DFT results

formula	case	theory	remark	⁶⁷Zn C_Q [MHz]
amorphous oxide of In and Zn in the atomic ratio 1:5	Zn atom (bonded to 4 O; 3.65 Å from the defect) at an O vacancy holding one H (charge -1; as H on metal; the missing O was bonded to 2 In and 2 Zn; nearest metals Zn at 1.8 Å, In at 2.3 Å, In at 2.4 Å, Zn at 2.7 Å and Zn at 3.6 Å)	LAK on r²SCAN geometries	such values missed their lab check; a learned potential made the glass; it may ionize in a larger cell; metals trap two of the electrons, and in HSE06 such forms are almost never as stable as charge +1	-14.6
amorphous oxide of Ga and Zn in the atomic ratio 1:2	Zn atom (bonded to 4 O at 1.91 to 2.14 Å), quenched sample no. 5, free of defects	r²SCAN with semicore states	such values missed their lab check; a learned potential made the glass	25.2
amorphous oxide of Ga and Zn in the atomic ratio 1:5	Zn atom (bonded to 4 O; 3.52 Å from the defect) at an O vacancy holding one H (charge +1; as H on metal; the missing O was bonded to 1 Ga and 2 Zn; nearest metals Zn at 1.7 Å, Zn at 1.8 Å, Ga at 2.9 Å, Zn at 3.0 Å and Zn at 3.5 Å)	LAK on r²SCAN geometries	such values missed their lab check; a learned potential made the glass; the sign means little, as η is near 1	-17.3